Calculations on orthorhombic SrCuCo2F8 [#65] with GGA-PBEsol yield a D(E) averaged from about 0.4 eV below to about 0.4 eV above E_F of 0.704 states/eV per atom, a DOS spin polarization near E_F of -89.13 % and a largest single-site spin moment (m_max) of 2.660 μ_B.